DFT results

Formula & Case & Theory & Remark & Result \\
\hline
gaseous Rh(Me-amd)(C2H4) & name: (N,N'-dimethylacetamidinato)(ethylene)rhodium & binary-encounter-Bethe (BEB) theory on Hartree-Fock orbitals with an ωB97M-V threshold & not checked against measurements; Hartree-Fock's electronic state may differ from DFT's & electron-impact ionization rate coefficient (Maxwellian electrons, kT = 2 eV) 1.3e-15 m³/s; electron-impact ionization rate coefficient (Maxwellian electrons, kT = 3 eV) 7.5e-15 m³/s; electron-impact ionization rate coefficient (Maxwellian electrons, kT = 5 eV) 3.9e-14 m³/s; electron-impact ionization rate coefficient (Maxwellian electrons, kT = 10 eV) 1.8e-13 m³/s \\
the gas-phase reaction Ga(tBu)3 + H2O → Ga(tBu)2(OH) + isobutane & - & PBE0-D3(BJ) & not checked against measurements; the barrier from the reactants' complex may be much higher & activation enthalpy at 298 K (one step, from separated reactants) 33.3 kJ/mol; activation entropy at 298 K and 1 bar (one step, from separated reactants) -155 J/(mol K) \\
Ta(HN(CH3)2)(N(CH3)2)(NH2) adsorbed on N-terminated ε-TaN(10-11) & - & RPBE//rev-vdW-DF2 & the same calculation in rev-vdW-DF2 missed its lab check & formation energy (against Ta(s), CH4(g), NH3(g) and H2(g)) 2.84 eV \\
InGaZnO4 in the amorphous state & Zn atom (bonded to 4 O; 3.91 Å from the defect) at interstitial H (charge -1; as a hydroxyl; nearest metals Ga at 2.4 Å, Ga at 2.5 Å, Zn at 2.8 Å, Ga at 2.9 Å and Ga at 3.1 Å) & r2SCAN & such values missed their lab check; a learned potential made the glass; metals trap two of the electrons, and in HSE06 such forms are almost never as stable as charge +1 & quadrupole coupling C_Q of ⁶⁷Zn 23.0 MHz; field-gradient asymmetry η 0.72 \\
loss of O⁻ from IrOBr on gas-phase electron attachment to leave neutral IrBr & - & B2GP-PLYP-D3(BJ)//ωB97X-D3(BJ) & not checked against measurements & thermochemical threshold energy at 0 K 4.10 eV \\
clean Pt(111) & one impact of a neutral 6.8 eV Xe atom, at peak projectile force in an impact at 45° to the surface normal on a slab at 0 K, incoming line at perpendicular distances of 0.88 and 1.29 Å from two uppermost Pt atoms & RPBE on r²SCAN geometries & not checked against measurements; one trajectory, not a mean & potential energy (relative to the slab at rest and the projectile far away) 4.18 eV \\
subsurface interstitial H under the Rh(100) surface & 1.7 H atoms/nm², most stable site up to 2.15 Å deep & rev-vdW-DF2 & - & largest displacement of a host atom 0.09 Å; strain energy of the host lattice 0.11 eV \\
amorphous Ga-Zn-O with Ga:Zn = 2:1 & O atom (bonded to 2 Ga and 1 Zn; 3.00 Å from the defect) at interstitial H (charge +1; as a hydroxyl; nearest metals Ga at 2.2 Å, Ga at 2.3 Å, Ga at 2.6 Å, Ga at 2.8 Å and Ga at 3.4 Å) & r2SCAN & not checked against measurements; a learned potential made the glass; without the cell's charged background, about 0.2 eV higher per unit of positive charge; with the core hole its sign may differ & initial-state O 1s binding-energy shift (relative to its element's mean in the defect-free film) 0.26 eV; initial-state O 1s binding-energy shift (relative to the same atom without the defect) 0.02 eV \\
HCO* → CH* + O* on Ru(0001) & - & rev-vdW-DF2 & this method missed its lab check & activation barrier from the adsorbed reactant 0.81 eV \\
reaction Al(CH3)3* → Al(CH3)2* + CH3* on Al/Ni-terminated NiAl(110) precovered with 1.8 (Cp) per nm² & supercell area of 1.64 nm² & RPBE//rev-vdW-DF2 & - & activation barrier from the adsorbed reactant 0.57 eV; energy of the transition state relative to the gas-phase reactant 0.47 eV \\
amorphous oxide with a metal composition of In:Ga:Zn = 1:3:2 & Ga atom (bonded to 4 O at 1.84 to 1.87 Å), defect-free, melt-quenched sample 3 & LAK on r²SCAN geometries & such values missed their lab check; a learned potential made the glass; the sign means little, as η is near 1 & quadrupole coupling C_Q of ⁷¹Ga -7.7 MHz \\
Si DB backed by three Si atoms near the Si(001)/HfO2 interface & 0.7 Å into the Si from interface 2, the lower (001) face of Si against HfO2, total charge +1, reaction: Si-H → bare Si + H in a nearby bond & HSE06 & one path at one site in one model; the atom ends bonded to another, not bare; the products have a lower arrangement; a carrier stays in the bands, so the reacting atoms have another charge; this method missed its lab check & reverse barrier 0.55 eV; reaction energy (final less initial state) 1.37 eV \\